DFT results

When CdGa4As4S [R3m] is calculated with GW (G₀W₀@r2SCAN), the calculated smallest direct band-gap energy E_g,dir is 1.33 eV, the VBM quasiparticle weight Z is 0.77, the QP renormalization factor Z_CBM is 0.78, the calculated energy gap including spin-orbit interaction is 1.22 eV and the calculated direct gap E_g,dir with spin-orbit coupling included is 1.22 eV.

We ran DFT-r2SCAN on CaMg9Ga3 [C2/m] and found that its EFG tensor eigenvalue V_zz for Ca is -1.30 ×10²¹ V/m², its EFG asymmetry parameter η at the Ca site is 0.38, its magnitude of e²qQ/h at the Ca site is 1.28 MHz and its max. NQR freq. (Ca) is 0.271 MHz.

We ran DFT-r2SCAN on RuRhPd [P4/nmm] and found that its calculated energy band gap is 0.00 eV.

We ran DFT-r2SCAN on W4Rh5Zn [P4/mmm] and found that its n(W 5d) per atom summed over filled states is 4.8, its centre of gravity of the occupied W 5d states with respect to the Fermi energy is -3.02 eV, its n(Rh 4d) per atom summed over filled states is 8.2, its centre of gravity of the occupied Rh 4d states with respect to the Fermi energy is -3.15 eV, its n(Zn 3d) per atom summed over filled states is 10 and its centre of gravity of the occupied Zn 3d states with respect to the Fermi energy is -7.10 eV.

When Bi2InS4I [C2/m] is calculated with r2SCAN+rVV10, the nearest-neighbour bond length d(In–S) is 2.58 Å, the nearest-neighbour bond length d(Bi–S) is 2.68 Å and the nearest-neighbour bond length d(Bi–I) is 3.39 Å.

When C7H6FNS [P-1] is calculated with r2SCAN+rVV10, the electron effective mass in a direction tilted 10 degrees from the a axis is 2.8 m₀ and the electron effective mass at 10° from the b axis is 6.7 m₀.

When cesium phosphate [Pnma] is calculated with DFT-r2SCAN, the compression modulus is 32 GPa.

When W4PCl11 [P1] is calculated with DFT-HSE06, the highest W on-site moment magnitude within atom-centered spheres is 1.54 μ_B.

We ran r2SCAN+rVV10 on K2AgZnBr5 [Cmc21] and found that its EFG tensor eigenvalue V_zz for Ag is 4.04 ×10²¹ V/m², its EFG asymmetry parameter η at the Ag site is 0.24, its EFG tensor eigenvalue V_zz for Zn is -1.55 ×10²¹ V/m², its EFG asymmetry parameter η at the Zn site is 0.29, its magnitude of e²qQ/h at the Zn site is 4.56 MHz and its max. NQR freq. (Zn) is 1.35 MHz.

We ran DFT-r2SCAN on YAu2Ga3 [C2/m] and found that its formation energy per atom is -0.55 eV/atom.

When RbFeNbSe3 [P21/m] is calculated with DFT-r2SCAN, the effective electron mass in the b direction is 0.38 m₀ and the c-axis electron effective mass is 2.3 m₀.

When Sr2Ni2Rh [Immm] is calculated with DFT-r2SCAN, the reflectance at 450 nm is 50 %, the reflectance at 550 nm is 52 %, the reflectance at 633 nm is 52 % and the reflectance at 650 nm is 53 %.

When CrRh4CuGa2 [P4/mmm] is calculated with DFT-r2SCAN, the nearest-neighbour bond length d(Cr–Rh) is 2.58 Å, the nearest-neighbour bond length d(Rh–Ga) is 2.58 Å and the nearest-neighbour bond length d(Rh–Cu) is 2.59 Å.

When MnFe3 [P63/mmc] is calculated with DFT-r2SCAN (remark: metallic, and in good metals electrons carry most of the heat), the Pugh's ratio B/G is 2.73, the longitudinal acoustic velocity is 5.22 km/s, the transverse elastic wave velocity v_t is 2.59 km/s, the average speed of sound is 2.90 km/s, the Θ_D is 378 K and the κ_ph,min is 1.1 W/mK.

We ran r2SCAN+U+rVV10 on TlNiVBr6 [C2] and found that its EFG tensor eigenvalue V_zz for V is -6.20 ×10²¹ V/m², its EFG asymmetry parameter η at the V site is 0.94, its magnitude of e²qQ/h at the V site is 7.79 MHz and its max. NQR freq. (V) is 1.51 MHz.

We ran DFT-r2SCAN on Sc5Ni2RhIn2 [P4/mbm] and found that its n(Sc 3d) per atom summed over filled states is 1.9, its centre of gravity of the occupied Sc 3d states with respect to the Fermi energy is -2.06 eV, its n(Ni 3d) per atom summed over filled states is 8.9, its centre of gravity of the occupied Ni 3d states with respect to the Fermi energy is -2.35 eV, its n(Rh 4d) per atom summed over filled states is 8.5 and its centre of gravity of the occupied Rh 4d states with respect to the Fermi energy is -2.78 eV.